Q: What does TASK give for LuPdAl in P6̄2m (remark: not checked against measurements; the lattice has imaginary phonons at 295 K in one or more functionals)?
A: The ρ₀λ product along a (constant mean free path approximation) is 16.5 ×10⁻¹⁶ Ω m², the c-axis ρ₀λ figure of merit in the constant-mean-free-path approximation is 7.61 ×10⁻¹⁶ Ω m² and the direction-averaged ρ₀λ product (constant mean free path approximation) is 11.9 ×10⁻¹⁶ Ω m².

Q: What does LAK give for Y₂MgGe₂ in P4/mbm (geometry optimized at the r²SCAN level)?
A: The ρ₀λ product along a (constant mean free path approximation) is 46.0 ×10⁻¹⁶ Ω m², the c-axis ρ₀λ figure of merit in the constant-mean-free-path approximation is 23.7 ×10⁻¹⁶ Ω m² and the resistivity-mean free path product ρλ in the constant-λ approximation (from the orientationally averaged conductivity) is 35.0 ×10⁻¹⁶ Ω m².

Task: estimate the DFT (r2SCAN) result for L12 TiPd₃ in Pm3̄m (geometry optimized at the r²SCAN level).
Answer: product of bulk resistivity and electron mean free path, ρ₀λ, for constant mean free path 31.4 ×10⁻¹⁶ Ω m²

Task: estimate the LAK result for YRe2 in P63/mmc (r2SCAN structure).
Answer: ρ₀λ product along a (constant mean free path approximation) 16.3 ×10⁻¹⁶ Ω m², c-axis ρ₀λ figure of merit in the constant-mean-free-path approximation 10.9 ×10⁻¹⁶ Ω m² and resistivity-mean free path product ρλ in the constant-λ approximation (from the orientationally averaged conductivity) 14.0 ×10⁻¹⁶ Ω m²

Q: What does DFT (r2SCAN) give for full-Heusler Ni₂ZrGa (geometry optimized at the r²SCAN level) (remark: the lattice has imaginary phonons at 295 K in one or more functionals)?
A: The product of bulk resistivity and electron mean free path, ρ₀λ, for constant mean free path is 10.0 ×10⁻¹⁶ Ω m².

Task: estimate the r²SCAN+SOC result for Y₆Pt₁₃Al₄ in Im3̄m (geometry optimized at the r²SCAN level).
Answer: product of bulk resistivity and electron mean free path, ρ₀λ, for constant mean free path 35.1 ×10⁻¹⁶ Ω m²

Q: What does DFT (r2SCAN) give for hunchunite (Au₂Pb) (geometry optimized at the r²SCAN level)?
A: The product of bulk resistivity and electron mean free path, ρ₀λ, for constant mean free path is 42.5 ×10⁻¹⁶ Ω m².

Q: What does hybrid DFT (HSE06) give for RhPb in P6/mmm (remark: not checked against measurements; the lattice has imaginary phonons at 295 K in one or more functionals)?
A: The ρ₀λ product along a (constant mean free path approximation) is 52.9 ×10⁻¹⁶ Ω m², the c-axis ρ₀λ figure of merit in the constant-mean-free-path approximation is 6.75 ×10⁻¹⁶ Ω m² and the direction-averaged ρ₀λ product (constant mean free path approximation) is 16.1 ×10⁻¹⁶ Ω m².